With ωB97M-V/SMD//B3LYP-D4, we obtain for the third transition state in the aqueous cleavage of the Y-O bond of Y(OH)2(H2O)-OY(OH)2(H2O) (a cluster model of Y2O3) by H2O2 (keeping its O-O bond) (3 further explicit waters, etchant at 1 mol/L, a path on which the metal first binds the new group; at this point: Y-O breaks) a Wiberg bond index of the Y–O bond to the leaving group of 0.09, an intrinsic atomic orbital partial charge on the central yttrium atom of 1.51 e and a net atomic charge of the leaving O from IAO population analysis of -0.87 e.

With ωB97M-V/SMD//B3LYP-D4, we obtain for TS2 for Y–O bond cleavage in Y(OH)F(H2O)-OY(OH)2(H2O) (Y2O3 cluster model) by aqueous HF2⁻ (3 further explicit waters, etchant at 1 mol/L, a path on which the metal first binds the new group; at this point: Y-F forms) a Wiberg bond index of the Y–O bond to the leaving group of 0.41, an intrinsic atomic orbital partial charge on the central yttrium atom of 1.49 e, a net atomic charge of the leaving O from IAO population analysis of -0.85 e and a Wiberg index for the partially formed Y-F bond of 0.07.

Calculations on the second transition state of attack by aqueous HF with H3O⁺ on the Y2O3 model cluster YCl2(H2O)-OY(OH)2(H2O) (Y–O cleavage pathway) (3 further explicit waters, etchant at 1 mol/L, its parts already together, a path on which the metal first binds the new group; at this point: Y-O breaks) with ωB97M-V/SMD//B3LYP-D4 yield a Wiberg bond index of the Y–O bond to the leaving group of 0.07, an intrinsic atomic orbital partial charge on the central yttrium atom of 1.33 e and a net atomic charge of the leaving O from IAO population analysis of -0.84 e.

Calculations on the second transition state in the aqueous cleavage of the Y-O bond of Y(OH)2(H2O)-OSi(OH)3 (a cluster model of a silicate of Y) by F⁻ (3 further explicit waters, etchant at 1 mol/L, a path on which the metal first binds the new group; at this point: 2 H transfers) with ωB97M-V/SMD//B3LYP-D4 yield a Wiberg bond index of the Y–O bond to the leaving group of 0.25, an intrinsic atomic orbital partial charge on the central yttrium atom of 1.45 e and a net atomic charge of the leaving O from IAO population analysis of -0.92 e.

Calculations on the first transition state in the aqueous cleavage of the Y-O bond of Y(OH)2(H2O)-OSi(OH)3 (a cluster model of a silicate of Y) by H2O2 (keeping its O-O bond) (3 further explicit waters, etchant at 1 mol/L, a path on which the metal first binds the new group; at this point: Y-O forms) with ωB97M-V/SMD//B3LYP-D4 yield a Wiberg bond index of the Y–O bond to the leaving group of 0.55, an intrinsic atomic orbital partial charge on the central yttrium atom of 1.53 e, a net atomic charge of the leaving O from IAO population analysis of -1.01 e and a Wiberg index for the partially formed Y-O bond of 0.08.

Calculations on the second transition state in the aqueous cleavage of the Y-O bond of Y(OH)2(H2O)-OSi(OH)3 (a cluster model of a silicate of Y) by HF2⁻ (3 further explicit waters, etchant at 1 mol/L, a path on which the metal first binds the new group; at this point: Y-F forms) with ωB97M-V/SMD//B3LYP-D4 yield a Wiberg bond index of the Y–O bond to the leaving group of 0.63, an intrinsic atomic orbital partial charge on the central yttrium atom of 1.51 e, a net atomic charge of the leaving O from IAO population analysis of -1.01 e and a Wiberg index for the partially formed Y-F bond of 0.09.

With ωB97M-V/SMD//B3LYP-D4, we obtain for the second TS in the aqueous Y-O bond-breaking reaction between HCl and the Y(OH)F(H2O)-OY(OH)2(H2O) cluster model of Y2O3 (3 further explicit waters, etchant at 1 mol/L, its parts already together, a path on which the metal first binds the new group; at this point: Y-O breaks) a Wiberg bond index of the Y–O bond to the leaving group of 0.08, an intrinsic atomic orbital partial charge on the central yttrium atom of 1.45 e and a net atomic charge of the leaving O from IAO population analysis of -0.86 e.

With ωB97M-V/SMD//B3LYP-D4, we obtain for TS2 (Y–O bond cleavage, Y2O3 model cluster Y(OH)2(H2O)-OY(OH)2(H2O), aqueous F⁻ etchant) (3 further explicit waters, etchant at 1 mol/L, a path on which the metal first binds the new group; at this point: Y-O breaks) a Wiberg bond index of the Y–O bond to the leaving group of 0.08, an intrinsic atomic orbital partial charge on the central yttrium atom of 1.50 e and a net atomic charge of the leaving O from IAO population analysis of -0.91 e.